Computed values

compound, space group, theory, F_vib(50 K) [meV per atom], F_vib(100 K) [meV per atom], F_vib(200 K) [meV per atom], F_vib(298 K) [meV per atom], F_vib(600 K) [meV per atom], F_vib(1000 K) [meV per atom]
CaGeSeO6, P-31c, DFT (r2SCAN), 79, 78, 72, 59, -13, -162
Na5TlF8, I-4, DFT (r2SCAN), 41, 39, 24, 1, -114, -324
CaAu2(SO4)4, C2/m, DFT (r2SCAN), 93, 91, 82, 67, -11, -165
C8H6O6Pb, P-1, r2SCAN+rVV10, 179, 177, 171, 160, 105, -8
Nb4Co4Si7, I4/mmm, DFT (r2SCAN), 50, 49, 39, 20, -77, -263
Sr5As4, Cmce, r2SCAN+rVV10, 21, 15, -10, -47, -206, -475
Nb3Si2, P4/mbm, DFT (r2SCAN), 46, 45, 33, 12, -93, -289
Ag3SnCl2F6, C2/m, DFT (r2SCAN), 36, 30, 8, -23, -163, -406
PbZr3O8, I-42m, DFT (r2SCAN), 64, 63, 53, 36, -54, -228
YCu3S3, R-3, DFT (r2SCAN), 32, 28, 8, -22, -157, -395
BaIBr (barium bromoiodide), Pnma, r2SCAN+rVV10, 13, 4, -30, -76, -263, -571
Cu2O3 (copper(III) oxide), Fdd2, DFT (r2SCAN), 73, 71, 64, 50, -28, -186